DFT results

Formula, Symmetry, Case, Method, Remark, a_iso(²⁷Al) [MHz], ²⁷Al anisotropic hyperfine constant b (A∥ = a + 2b) [MHz]
wurtzite AlN, P63mc, "Ca on Al's site next to S on N's site, charge +1, spin 1/2, about Cs symmetry, nucleus: Al with 4 N at 1.86 to 1.90 Å, 1.9 Å from the atom with the most spin, mean of 2 alike", r2SCAN on HSE06 geometries, the isotropic part lacks core polarization, -25.6, 0.50
α-Al2O3, "R-3c, No. 167", "N_O-Zn_Al, charge -1, spin 1/2, about C1 symmetry, nucleus: Al with 1 N at 1.86 Å and 5 O at 1.86 to 2.01 Å, 1.86 Å from the atom with the most spin", HSE06, the isotropic part lacks core polarization, -32.4, 0.80